Within HSE06, tetragonal (P42/nmc) HfO2 with Gd on 6.25% of the cation sites, Si on 3.12% of the cation sites and compensating vacancies on 1.56% of the O sites (stress-free, one quasi-random Hf29Gd2SiO63 cell) (remark: not checked against measurements; the tetragonal cell is distorted, and is tetragonal only on average) is found to have a shortest edge of the pseudocubic cell of 5.091 Å, a middle edge of the pseudocubic cell of 5.111 Å and a longest edge of the pseudocubic cell of 5.162 Å.
a free-standing (010) film of 7 cation layers cut from θ (C2/m) Al2O3 (indexed on a 11.8 × 2.9 × 5.6 Å cell, bare) was studied in r2SCAN+rVV10 (remark: not checked against measurements; it may have no barrier to the lower form; only metastable; the k-mesh can miss a band edge), where its ionisation energy (mean of both faces) equals 6.60 eV, its electron affinity (mean of both faces) equals 3.28 eV and its calculated band gap (counting any surface states) equals 3.32 eV.
gaseous GaCl3(PMe3)⁻ (doublet, anion of: trichloro(trimethylphosphine)gallium) was studied in ωB97X-D3(BJ), where its Hirshfeld charge on the Ga atom equals 0.14 e, its Hirshfeld charge on each Cl atom equals -0.41 e, its Hirshfeld charge on the trimethylphosphine ligand equals 0.10 e, its Hirshfeld spin population on the Ga atom equals 0.58, its Hirshfeld spin population on each Cl atom equals 0.13 and its Hirshfeld spin population on the trimethylphosphine ligand equals 0.02.
the gas-phase reaction AuCl(NCMe) → AuCl + MeCN (NCMe: acetonitrile) was studied in a collision-limit estimate on PBE0-D3(BJ) (remark: not checked against measurements), where its log10 of an upper bound on the high-pressure rate constant in s⁻¹ (200 °C) equals -2.4, its log10 of an upper bound on the high-pressure rate constant in s⁻¹ (300 °C) equals 1.1 and its log10 of an upper bound on the high-pressure rate constant in s⁻¹ (400 °C) equals 3.6.